DFT results

Crystal	System	Theory	Cell volume per cation [Å³]	Half the trace of the in-plane stress tensor (tensile positive) [GPa]
antipolar Pbca phase of HfO₂ with Mg substituted on 3.12% of the cation sites and 1.56% of the O sites vacant for charge compensation	clamped to the polar phase's (001) plane at -3% biaxial strain, in its own lowest orientation, one quasi-random Hf31MgO63 cell	r2SCAN+rVV10	32.41	-4.5
antipolar orthorhombic (Pbca) Hf0.5Zr0.5O2 with Ge on 6.25% of the cation sites	clamped to the polar phase's (001) plane at -1% biaxial strain, in its own lowest orientation, one quasi-random Hf15Zr15Ge2O64 cell	r2SCAN+rVV10	32.83	-0.9